Simulation summary

| formula | symmetry | functional | compression modulus [GPa] |
|---|---|---|---|
| monoclinic BiAuKRb | P2_1/m, no. 11 | PBEsol | 16 |